Computed values

Compound & Symmetry & Theory & N(E) within ~0.4 eV of EF [states/eV per atom] \\
\hline
Pt3Cu2 & P-3m1 & DFT (r2SCAN) & 0.770 \\